Relaxed structures from a DFT study of these cases:
- solid Os(tmeda)(acac)2; molecular crystal, hypothetical packing copied from the Ru analogue
- gaseous Os(tmeda)(acac)2; hypothetical packing copied from the Ru analogue

They can include metastable forms, forms that only their symmetry keeps from distorting, and reference structures, such as a clean host or a free molecule. Many lattices were held, and may come from another functional.

The crystal (OsC16H30N2O4), relaxed in rev-vdW-DF2 with the lattice free:
{"group": "P-1", "cell": {"a": 7.814, "b": 9.836, "c": 12.948, "alpha": 75.49, "beta": 87.93, "gamma": 70.48}, "sites": [["C", "2i", 0.0023, 0.697, 0.9971], ["C", "2i", 0.0138, 0.6747, 0.1949], ["C", "2i", 0.034, 0.2984, 0.6174], ["C", "2i", 0.0719, 0.62, 0.3036], ["C", "2i", 0.0895, 0.6184, 0.1075], ["C", "2i", 0.1239, 0.0514, 0.2762], ["C", "2i", 0.2569, 0.1342, 0.2459], ["C", "2i", 0.2703, 0.5818, 0.7073], ["C", "2i", 0.3177, 0.6562, 0.5981], ["C", "2i", 0.3249, 0.9325, 0.9292], ["C", "2i", 0.3253, 0.8948, 0.6172], ["C", "2i", 0.394, 0.4448, 0.8873], ["C", "2i", 0.3989, 0.0822, 0.1805], ["C", "2i", 0.4578, 0.2374, 0.4895], ["C", "2i", 0.4659, 0.8567, 0.8604], ["C", "2i", 0.4809, 0.6568, 0.2598], ["H", "2i", 0.0018, 0.8913, 0.7757], ["H", "2i", 0.031, 0.7787, 0.399], ["H", "2i", 0.0388, 0.3764, 0.5406], ["H", "2i", 0.0559, 0.3728, 0.0352], ["H", "2i", 0.0856, 0.0494, 0.3592], ["H", "2i", 0.1056, 0.7216, 0.9423], ["H", "2i", 0.1074, 0.1978, 0.0039], ["H", "2i", 0.1086, 0.2268, 0.824], ["H", "2i", 0.1739, 0.2308, 0.6488], ["H", "2i", 0.1786, 0.9365, 0.2673], ["H", "2i", 0.1814, 0.5171, 0.7002], ["H", "2i", 0.1882, 0.9751, 0.8887], ["H", "2i", 0.1922, 0.7296, 0.5494], ["H", "2i", 0.1959, 0.6655, 0.7501], ["H", "2i", 0.2363, 0.9564, 0.5439], ["H", "2i", 0.2422, 0.8854, 0.6867], ["H", "2i", 0.2969, 0.3833, 0.8959], ["H", "2i", 0.3179, 0.853, 0.005], ["H", "2i", 0.3346, 0.5465, 0.9144], ["H", "2i", 0.3536, 0.0262, 0.9475], ["H", "2i", 0.3569, 0.7258, 0.2094], ["H", "2i", 0.3679, 0.1761, 0.4791], ["H", "2i", 0.3731, 0.3475, 0.4984], ["H", "2i", 0.3914, 0.5723, 0.555], ["H", "2i", 0.4024, 0.9825, 0.1566], ["H", "2i", 0.4157, 0.9553, 0.6285], ["H", "2i", 0.4206, 0.2826, 0.7499], ["H", "2i", 0.4431, 0.6337, 0.3431], ["H", "2i", 0.4489, 0.8252, 0.4391], ["H", "2i", 0.4811, 0.6236, 0.0635], ["N", "2i", 0.4383, 0.7437, 0.6082], ["N", "2i", 0.4407, 0.4841, 0.7737], ["O", "2i", 0.2154, 0.5064, 0.3433], ["O", "2i", 0.2244, 0.2508, 0.2835], ["O", "2i", 0.2329, 0.5016, 0.1127], ["O", "2i", 0.4466, 0.7392, 0.8412], ["Os", "2i", 0.3845, 0.3826, 0.2512]]}

A free molecule (16 C, 30 H, 2 N, 4 O and 1 Os atoms), relaxed in rev-vdW-DF2:
53
pbc="F F F"
H 3.792 2.07 0.062
H -0.365 -2.786 -3.282
H 2.949 1.46 3.295
H 3.656 -0.078 2.765
H 4.361 1.466 2.2
H 2.853 1.658 -3.146
H 1.958 3.118 -2.699
H 3.622 2.871 -2.08
H -2.541 -0.155 -3.813
H -2.298 -1.898 -4.139
H -3.418 -1.362 -2.854
H 2.03 -3.952 -1.05
H 1.544 -3.95 -2.774
H 2.818 -2.843 -2.183
H -2.78 -2.572 1.58
H -1.719 -2.704 0.127
H -2.896 -1.379 0.23
H 0.16 -2.786 1.598
H -0.895 -2.573 3.047
H 0.49 -1.449 2.729
H -0.036 1.992 2.525
H 0.397 2.98 1.115
H -1.089 3.381 2.055
H -0.949 2.951 -0.857
H -2.329 1.833 -1.001
H -2.447 3.272 0.094
H -1.048 0.183 3.069
H -2.641 -0.612 2.938
H -2.834 1.756 2.206
H -3.073 0.678 0.803
O 1.38 0.26 1.479
O 0.924 1.129 -1.352
O -1.447 -0.247 -1.416
O 1.109 -1.554 -0.558
C 2.821 1.573 0.067
C -0.299 -2.1 -2.436
C 2.48 0.913 1.263
C 2.093 1.645 -1.136
C -1.336 -1.153 -2.338
C 0.831 -2.256 -1.612
C 3.424 0.949 2.439
C 2.676 2.37 -2.324
C -2.455 -1.151 -3.349
C 1.854 -3.317 -1.933
C -2.214 -2.007 0.815
C -0.302 -2.052 2.271
C -0.444 2.562 1.682
C -1.781 2.488 -0.313
C -1.817 -0.152 2.357
C -2.335 1.02 1.544
N -1.175 -1.163 1.461
N -1.217 1.663 0.788
Os -0.044 0.009 0.041
